## slab of Pca2_1 Hf0.5Zr0.5O2(111) in contact on both sides with the (111) surface of short-circuited platinum electrodes, 6 cation planes thick, ordered alloy, fcc Pt strained to fit the film, abrupt single-domain model, polarization counted from cubic fluorite, with Al in place of all the outermost cations and 1/2 O removed for each outermost cation at its top interface, polarized away from the top interface
TASK on r2SCAN+rVV10 geometries results
remark: the same calculation in HSE06 missed its lab check; an electrode reconstructed
electron barrier height for polarization directed away from the interface: 2.90 eV
Schottky barrier for electrons ΦBn (P toward the contact): 2.78 eV
depth of the valence-band maximum below the electrode Fermi level (P away from the interface): 2.37 eV
hole Schottky barrier height with polarization pointing toward the interface: 2.49 eV

## metal-ferroelectric-metal stack of (001)-oriented P4mm PbZr0.5Ti0.5O3 and Cu(001) electrodes at zero bias, 16 cation planes thick, ending in (Zr,Ti)O2 below and PbO above, ordered alloy, fcc Cu strained to fit the film, single domain, polarized away from the top interface
LDA on r2SCAN+rVV10 geometries results
remark: the same calculation in HSE06 missed its lab check; an interface reacted; a band edge may be pinned at the Fermi level
electron barrier height for polarization directed away from the interface: 0.79 eV
Schottky barrier for electrons ΦBn (P toward the contact): 0.13 eV
depth of the valence-band maximum below the electrode Fermi level (P away from the interface): 1.55 eV
hole Schottky barrier height with polarization pointing toward the interface: 2.21 eV

## metal-ferroelectric-metal stack of (001)-oriented P4mm KNbO3 and Au(001) electrodes at zero bias, 16 cation layers, NbO2-terminated bottom and KO-terminated top, fcc Au strained to match the film, abrupt interfaces, single domain, polarization up after spontaneous reversal from down
LDA on r2SCAN+rVV10 geometries results
remark: the same calculation in HSE06 missed its lab check; sensitive to the k-mesh; a band edge is near the Fermi level in r2SCAN+rVV10, so carriers may spill into the film
electron barrier height for polarization directed away from the interface: 0.05 eV
Schottky barrier for electrons ΦBn (P toward the contact): 1.19 eV
depth of the valence-band maximum below the electrode Fermi level (P away from the interface): 1.49 eV
hole Schottky barrier height with polarization pointing toward the interface: 0.34 eV

## short-circuited Ru(0001)/Hf0.5Zr0.5O2(111)/Ru(0001) capacitor with a polar Pca2_1 film, 6-cation-plane ordered-alloy film, hcp Ru electrodes strained to the film's in-plane lattice, abrupt monodomain model, P referenced to cubic fluorite, top electrode's interfacial plane replaced by Ta, polarization directed toward the top interface
r2SCAN+rVV10 results
remark: the same calculation in HSE06 missed its lab check; the film became distorted at an interface
electron barrier height for polarization directed away from the interface: 1.74 eV
Schottky barrier for electrons ΦBn (P toward the contact): 1.20 eV
depth of the valence-band maximum below the electrode Fermi level (P away from the interface): 2.84 eV
hole Schottky barrier height with polarization pointing toward the interface: 3.38 eV